Simulation summary

## amorphous oxide of In and Zn in the atomic ratio 1:5, Zn atom (neighbours O at 1.95, 1.95 and 2.02 Å; H at 1.68 Å; nearest metal Zn at 3.02 Å; 1.68 Å from the defect) at an O vacancy holding two H (charge 0; as two H on metals; the missing O was bonded to 2 In and 2 Zn; nearest metals Zn at 1.9 Å, In at 2.2 Å, In at 2.5 Å, Zn at 2.7 Å and Zn at 3.6 Å)
r²SCAN ΔSCF results
remark: not checked against measurements; a learned potential made the glass
core-level Zn 2p binding-energy shift (relative to its element's mean in the defect-free film): 0.10 eV

## amorphous In-Zn oxide (In:Zn = 1:2), Zn atom (neighbours O at 1.94, 2.02, 2.05 and 2.23 Å; H at 1.66 Å; nearest metal In at 2.90 Å; 1.66 Å from the defect) at an O vacancy holding two H (charge 0; as two H on metals; the missing O was bonded to 2 In and 1 Zn; nearest metals Zn at 1.8 Å, In at 1.9 Å, In at 2.4 Å, In at 3.1 Å and Zn at 3.6 Å)
r²SCAN ΔSCF results
remark: not checked against measurements; a learned potential made the glass
core-level Zn 2p binding-energy shift (relative to its element's mean in the defect-free film): 0.06 eV